Within r2SCAN on HSE06 geometries, a Cl–N defect pair (Cl(O)–N(O)) in monoclinic zirconia (charge +1, spin 1/2, on the O site with 3 Zr at a mean 2.09 Å and the O site with 3 Zr at a mean 2.09 Å, about C1 symmetry, nucleus: Zr with 5 O at 2.05 to 2.19 Å, 1 N at 2.23 Å and 1 Cl at 2.45 Å, 2.23 Å from the atom with the most spin) (remark: this charge is never the stable one) is found to have a CQ(⁹¹Zr) of -30.5 MHz and a Voronoi spin population of the atom of -0.012 electrons.